Crystal & Space group & System & Theory & Remark & Result \\
\hline
BiTeF & P6$_{3}$mc, hexagonal & - & PBEsol+D3(BJ) & - & computed lowest direct bandgap 1.338 eV \\
orthorhombic TiLaO$_{3}$ & - & -1.5% (001) biaxial strain & WC & doubtful: the average over energy may be far from the value at the Fermi level itself, and can even change the other way & N(E) within ~0.4 eV of E$_{F}$ 0.425 states/eV per atom \\
Cr$_{6}$PSb$_{5}$ & R32, rhombohedral & at the lattice parameters of Cr$_{6}$PAs$_{5}$ & DFT (PBEsol) & - & net spin moment 0.9 μ_B/atom \\
Ni$_{2}$PdPtSi$_{4}$ & Pm, monoclinic & - & SevenNet-0 (machine-learned potential) & - & volume 14 A^3/atom \\
CrP & P6$_{3}$/mmc, hexagonal & - & DFT (PBE) & doubtful & relative energy vs. the Pnma polymorph 464.6 meV atom⁻¹ \\
In$_{2}$Ge$_{2}$O$_{5}$ & P-3m1, trigonal & at the lattice parameters of Lu$_{2}$Ge$_{2}$O$_{5}$ & r2SCAN meta-GGA & - & computed lowest direct bandgap 0.666 eV \\
NbHfSiGeO$_{8}$ & I-4m2, tetragonal & - & MACE-MPA-0 (machine-learned potential) & - & volume 11 A^3/atom \\
Bi$_{2}$O$_{2}$S & I4/mmm, tetragonal & - & GLLB-SC & - & computed lowest direct bandgap 2.613 eV \\